First-principles data

formula & space group & case & functional & remark & work function [eV] \\
\hline
tetragonal YCo₄Sn₆ (001) & I-42m, No. 121 & d_slab = 4.6 Å & r2SCAN+rVV10 & - & 4.69 \\
MnCuGa & P-6m2 & (11-20) surface, 10.2 Å film & GGA-PBEsol & - & 4.66 \\
tetragonal SrRu₂GeAs (100) & I4mm, No. 107 & d_slab = 4.2 Å & MS-PBEl & - & 3.82 \\
tetragonal MgAg₂Cu (100) & I-4m2, No. 119 & d_slab = 5.9 Å & r2SCAN+rVV10 & - & 4.11 \\
trigonal NiAuSnSb (11-20) & P3m1, No. 156 & d_slab = 6.2 Å & LDA & - & 4.75 \\
orthorhombic Ag₂PO₄ (001) & Fddd, No. 70 & d_slab = 14.8 Å & HSEsol & - & 8.03 \\
CoAuSn₄ & - & (10-10) surface slab, slab thickness ca. 8 Å, Miller indices {211} in the underlying cubic lattice, Bi substitution at the outermost Sn positions & r²SCAN & doubtful: a label or description may not fit the structure that was computed & 4.28 \\
rhombohedral Ti₃WRu₄ (11-20) & R-3m, No. 166 & d_slab = 4.3 Å & r²SCAN & - & 4.44 \\
BaSrPtSi & R3m & (11-20) surface, 10.7 Å film & GGA-PBEsol & - & 2.71 \\
trigonal RhTeBr & P3m1, No. 156 & 2D slab, 3-layer & rVV10 & doubtful & 4.18 \\
orthorhombic Mg₂PtPd₃ (010) & Cmmm, No. 65 & d_slab = 6.1 Å & GGA-PBEsol & - & 4.51 \\
orthorhombic SrIn₂Bi (001) & Pmmn, No. 59 & d_slab = 15.2 Å & MS0 & - & 3.32 \\
tetragonal Ta₂MoGa₂ (100) & P4/mbm, No. 127 & d_slab = 6.7 Å & GGA-PBEsol & - & 4.54 \\
monoclinic V₂NiSi₂ (001) & C2/m, No. 12 & d_slab = 22.8 Å & GGA-PBEsol & - & 4.34 \\
BaSr₂FeO₅ & - & (010) surface slab, with a thickness of about 12 Å, orientation given in the ordered crystal's own axes & HSE12 & doubtful: this k-mesh is coarse for a metal & 4.57 \\
La2PTe & R3m & (11-20) surface, 8.5 Å film & r²SCAN & - & 2.75 \\